compound & symmetry & case & functional & remark & result \\
\hline
single Ta atom on freestanding 1H-NbS2 monolayer with an S divacancy formed by removing the top and bottom S atoms of one column & - & at the transition state for passing through & rev-vdW-DF2 & - & distance from the sheet's mid-plane 1.20 Å; Bader charge of Ta 0.70 e; Hirshfeld moment of Ta 0.00 μB; net spin moment 0 μB; shortest Ta-S distance 2.37 Å; shortest Ta-Nb distance 2.70 Å \\
single S vacancy in a freestanding GaS monolayer & - & - & dielectric-dependent range-separated hybrid r2SCAN & such values missed their lab check & transition level above valence band (-1/-2) 3.88 eV; transition level below conduction band (-1/-2) 0.41 eV; transition level relative to the vacuum level (-1/-2) -3.45 eV \\
AlCl3 on clean Ge(100)-p(2×2) with buckled dimers & - & coverage 0.78 per nm², intact & r2SCAN+rVV10 & this method missed its lab check; counts from the monomer, though the vapour can be largely dimers & adsorption energy (negative if bound) -1.78 eV \\
BuSH adsorbed on bare Ru(0001) & - & coverage 0.99 per nm², reacted: split into C4H9S (on Ru) and H (on Ru), 1 S-H bond opened & rev-vdW-DF2 & the same calculation in r2SCAN+rVV10 missed its lab check; other products may be lower & reactive adsorption energy from the gas (negative if exothermic) -3.22 eV \\
gas-phase ligand exchange NiCp2 + Al(CH3)3 → Ni(CH3)Cp + Al(CH3)2Cp & - & - & PBE0-D3(BJ)//ωB97X-D3(BJ) & not checked against measurements; one step's saddle wasn't found in DFT & transition-state enthalpy at 298 K (relative to the separated reactants, triplet path, step 1 of 2) 25.2 kJ/mol \\
amorphous indium zinc oxide with an atomic In:Zn ratio of 1:3 & - & O atom (bonded to 1 In and 3 Zn at 1.92 to 2.24 Å), defect-free, quenched sample 3 & LAK on r2SCAN geometries & such values missed their lab check; a learned potential made the glass & quadrupole coupling C_Q of ¹⁷O 2.52 MHz \\
amorphous In-Zn oxide (In:Zn = 1:1) & - & O atom (bonded to 1 In and 2 Zn; to 1 In and 3 Zn without the defect; 2.35 Å from the defect) at interstitial H (charge -1; as a hydroxyl; nearest metals In at 2.6 Å, In at 2.7 Å, In at 2.7 Å, Zn at 2.9 Å and Zn at 3.1 Å) & r2SCAN & not checked against measurements; a learned potential made the glass; metals trap two of the electrons, and in HSE06 such forms are almost never as stable as charge +1; includes a lasting rearrangement of the glass; without the cell's charged background, about 0.2 eV higher per unit of positive charge; with the core hole its sign may differ & initial-state O 1s binding-energy shift (relative to its element's mean in the defect-free film) -0.18 eV; initial-state O 1s binding-energy shift (relative to the same atom without the defect) -0.26 eV \\
the reaction Nb(CH3)3Cl2* + SiCl3* → Nb(CH3)3Cl* + SiCl4* on Si-terminated NbSi2(10-12) & - & - & optB88-vdW//rev-vdW-DF2 & this method puts whole depositions too far uphill & reaction energy (each species adsorbed separately) 0.60 eV \\
Cu/Cu(110), single adatom & - & - & transition-state theory on PBEsol with r2SCAN+rVV10's prefactor & the same calculation in r2SCAN+rVV10 missed its lab check on barriers & rate per path of hopping in the second easiest direction (25 °C) 6.9e-11 s⁻¹; rate per path of hopping in the second easiest direction (100 °C) 2.5e-06 s⁻¹; rate per path of hopping in the second easiest direction (250 °C) 0.41 s⁻¹; rate per path of hopping in the second easiest direction (400 °C) 320 s⁻¹ \\
PbTe & Fm-3m, cubic & cleavage fracture on (100) planes, cut between atomic planes 3.27 Å apart, with Pb and Te outermost on both sides & r2SCAN & on a k-mesh that may miss the band edges & calculated band gap (at a rigid opening of 1.4 Å) 1.19 eV; calculated band gap (at a rigid opening of 1.9 Å) 1.16 eV; calculated band gap (at a rigid opening of 2.6 Å) 1.15 eV; calculated band gap (at a rigid opening of 3.6 Å) 1.15 eV \\
amorphous HfO2 with 6.7 OH/nm² & - & reaction O-H* + Hf(NMe2)4 → O-Hf(NMe2)3* + HNMe2 (Hf(NMe2)4 = tetrakis(dimethylamido)hafnium) at a full inhibitor layer of 3-hexyne (bound by hexyne + H* → C6H11*; 2.5 per nm²), 1.19 nm² cell, gas at 10 Pa & transition-state theory on r2SCAN+rVV10 & not checked against measurements; a surface atom is drawn up, over an unknown barrier; an unconfirmed saddle; one patch of a glass that a learned potential made; the top may be a constrained point on the way into the layer; with estimated vibrations & log10 of the net rate per site in s⁻¹, ignoring competing reactions (150 °C) -15.6; log10 of the net rate per site in s⁻¹, ignoring competing reactions (250 °C) -13.7; log10 of the net rate per site in s⁻¹, ignoring competing reactions (350 °C) -12.3 \\
Cl-covered Si0.5Ge0.5(100)-(2×1) in which both atoms of every dimer carry one Cl each & - & reaction Si2H6 → SiH2(SiH3)* + H* (opening one of the surface's Si-Ge bonds), 1.22 nm² cell & r2SCAN+rVV10 & this method missed its lab check on barriers; a lower path may exist; a lower, reacted state exists; one random arrangement of the alloy & activation barrier (from the adsorbed state) 1.91 eV \\
aqueous conversion of [Ca(NO3)(H2O)6]⁺ (distorted dodecahedral, singlet, ligand bound by 2 O) to [Ca(NO3)(H2O)7]⁺ (dodecahedral, singlet, ligand bound by 1 O) & - & balanced by liquid water; ligand, in any protonation state: nitrate & ωB97M-V/SMD//B3LYP-D4 with no outer waters & not checked against measurements & standard Gibbs energy change at 25 °C 9.4 kJ/mol \\
the reaction Al(acac)(CH3)* → Al(CH3)* + acac* on Al/Ni-terminated NiAl(110) & - & acac: acetylacetonate & harmonic transition-state theory on optB88-vdW//rev-vdW-DF2 & the same calculation in rev-vdW-DF2 missed its lab check on barriers; DFT didn't follow the whole path & log10 of the forward rate constant in s⁻¹ (200 °C) 2.3; log10 of the forward rate constant in s⁻¹ (300 °C) 4.1; log10 of the forward rate constant in s⁻¹ (400 °C) 5.4; log10 of the backward rate constant in s⁻¹ (300 °C, per site at unit coverages) 10.7 \\
rutile TiO2–HfO2 with (100) superlattice ordering & - & 5 and 1 cation planes in turn, stress-free, space group P2 & DD-PBE0 on r2SCAN+rVV10 geometries & not checked against measurements; the rutile cell can't hold a distortion that may lower it & calculated band gap 3.2 eV \\
surface reaction CH3NHC_ads → CH2NHC_ads + H_ads on single-crystal Ni(111) & - & - & optB88-vdW//rev-vdW-DF2 & the same calculation in rev-vdW-DF2 missed its lab check & activation barrier from the adsorbed reactant 1.34 eV \\
cyclo-CH2CH2CH2CH2CH2CH2 adsorbed on Rh(111) & - & - & rev-vdW-DF2 & - & C-C bond length within the adsorbate 1.53 Å \\
F-terminated Si(100)-(2×1) (one F per dimer atom) & - & surface F atom (bonded to Zr of the adsorbate; 0.3 Å below the adsorbate-free surface's top heavy atom) beside reacted ZrCl4 (split into Cl3FZr (with F from the slab, on F) and Cl (on Si)), coverage 0.85 per nm² & PBEsol ΔSCF on r2SCAN+rVV10 geometries & its lab check passed, but had no case like this; other products may be lower & core-level F 1s binding energy (from the vacuum level of the adsorbate-free surface, calibrated to one measured line) 690.60 eV \\
4H-SiC & - & Si_{i} defect, 4H polytype, charge +2, atom: C with 5 Si at 1.86 to 2.05 Å, 1.9 Å from the defect & r2SCAN & - & Bader charge of C (ground state) -2.84 e; change in the Bader charge of C (from the perfect crystal) -0.11 e \\
amorphous SiO2 with 4.1 OH/nm² & - & reaction O-H* + Hf(NMe2)4 → O-Hf(NMe2)3* + HNMe2 (Hf(NMe2)4 = tetrakis(dimethylamido)hafnium) at a full inhibitor layer of dichlorodimethylsilane (bound by SiMe2Cl2 + H* → SiC2H6Cl* + HCl; 2.8 per nm²), 1.45 nm² cell, gas at 10 Pa & transition-state theory on optB88-vdW//r2SCAN+rVV10 & not checked against measurements; from a constrained structure, not a true saddle; one patch of a glass that a learned potential made; the slab has a lower form; with estimated vibrations & log10 of the net rate per site in s⁻¹, ignoring competing reactions (150 °C) 2.9; log10 of the net rate per site in s⁻¹, ignoring competing reactions (250 °C) 1.3; log10 of the net rate per site in s⁻¹, ignoring competing reactions (350 °C) 0.3 \\
gas-phase reaction cyclo[C(CH2CH3)(SiI3)CHCHCHCH] → cyclo[CHCHCHCHCI(CH2CH3)] + SiI2 & - & - & CCSD(T)//PBE0-D3(BJ) & not checked against measurements & reaction enthalpy at 298 K 271.1 kJ/mol \\
the aqueous cleavage of the Nb-N bond of NbO(OH)2-NHNbO(OH)2 (a cluster model of the oxidised surface of a nitride of Nb) by HF2⁻ & - & 3 further explicit waters, etchant at 1 mol/L, a path on which the metal first binds the new group & PBE0-D3(BJ)/SMD//B3LYP-D4 & this method missed its lab check; no saddle was found, so a constrained structure stands in for it; includes the metal's uptake of water; the metal may hold too few waters; forms with a further bridge, which can be much lower, were left out & Gibbs energy of the third transition state relative to the separated reactants (Nb-N breaks, 25 °C) -71.8 kJ/mol \\
initially clean w-ZnO(10-10) after exchanging 1.5 O per nm² for 2 F each & - & reaction O(surface) + 2 HF(g) → 2 F(surface) + H2O(g), 1.34 nm² cell & RPBE//r2SCAN+rVV10 & not checked against measurements & mean reaction energy (from zero up to this coverage) -1.42 eV; mean reaction energy (from 0.7 per nm² up to this coverage) -1.48 eV \\
isolated neutral P–Cd diatomic system & - & lowest electronic state found, relative to the separate atoms & scalar-relativistic LDA & not checked against measurements & interaction energy (2 Å apart) 0.224 eV; interaction energy (2.2 Å apart) -0.465 eV; interaction energy (2.4 Å apart) -0.606 eV; interaction energy (2.6 Å apart) -0.678 eV \\
gas-phase dissociation SiCl(OEt)⁺ → Si(OEt)⁺ + Cl & - & - & ωB97M-V//ωB97X-D3(BJ) & not checked against measurements & dissociation energy at 0 K 1.64 eV \\
zincblende GaAs & F-43m, cubic & P_{Ga} defect, charge +1, spin 1/2, about C3v symmetry, nucleus: As with 1 P at 2.46 Å and 3 Ga at 2.48 to 2.49 Å, with the most spin, mean of 3 alike & r2SCAN on HSE06 geometries & - & quadrupole coupling eQVzz/h of ⁷⁵As 130 MHz; net spin on the atom (in its Voronoi cell) 0.161 electrons \\
InAs (F-43m) with Be on 1.56% of the In sites (2.8×10²⁰ cm⁻³) & - & periodic array of neutral dopants, at the undoped r2SCAN+rVV10 lattice, no spin-orbit coupling & r2SCAN & not checked against measurements & band velocity relative to the undoped band's (corrected for the array's band folding, at the Fermi surface) 0.98; spectral weight kept by the unfolded band (at the Fermi surface) 99 %; share of the band on Be (at the Fermi surface) 0.2 %; share of the band on the replaced atom before doping (at the Fermi surface) 0.4 % \\
Si4O5N2 (amorphous) & - & one Kr atom, at one cell's bottleneck, in a ring of 7 Si, 3 N and 4 O atoms, centred 2.1 Å from the nearest atom of the undisturbed glass, closest contact Kr to O 2.56 Å & rev-vdW-DF2 on r2SCAN+rVV10 geometries & not checked against measurements; a learned potential made the glass & barrier to permeation (highest point of the easiest path through the glass, relative to the free gas) 3.43 eV; barrier to diffusion (highest point of the easiest path through the glass, relative to the lowest site) 3.20 eV \\
CaAl4 & I4/mmm, tetragonal & stoichiometric crystal & PBEsol + transition-state theory with r2SCAN vibrations & the same calculation in r2SCAN missed its lab check on diffusion in compounds; a lower path may exist & Arrhenius activation energy at 300 °C of the net-transport (not tracer) diffusivity of Ca (along c) 4.32 eV; log10 of the net-transport (not tracer) diffusivity of Ca in cm²/s at 100 °C (along c) -54.5; log10 of the net-transport (not tracer) diffusivity of Ca in cm²/s at 300 °C (along c) -34.1; log10 of the net-transport (not tracer) diffusivity of Ca in cm²/s at 400 °C (along c) -28.5 \\
InPd5As & P4/mmm, tetragonal & r2SCAN structure & r2SCAN & - & product ρλ of resistivity and mean free path (constant mean free path, along a) 37.9 ×10⁻¹⁶ Ω m²; product ρλ of resistivity and mean free path (constant mean free path, along c) 25.3 ×10⁻¹⁶ Ω m²; product ρλ of resistivity and mean free path (constant mean free path, from the conductivity's mean over directions) 32.5 ×10⁻¹⁶ Ω m² \\
ZrO2 in the polar orthorhombic Pca2_1 phase & - & (101) film at -1% biaxial strain, single domain, axis 1 the long one and 3 along the polarization as counted from fluorite & r2SCAN & not checked against measurements & elastic constant C11 380 GPa; elastic constant C22 384 GPa; elastic constant C33 381 GPa; elastic constant C23 129 GPa; elastic constant C13 112 GPa; elastic constant C12 153 GPa \\
AlN in the flat-layer P6_3/mmc-type hexagonal structure (planarity imposed), 8.33% of cation sites occupied by Sc & - & clamped to the wurtzite phase's (0001) plane at 0% biaxial strain, one quasi-random Al44Sc4N48 cell & HSE06 on r2SCAN+rVV10 geometries & this method missed its lab check & calculated band gap (counting any defect levels) 3.9 eV \\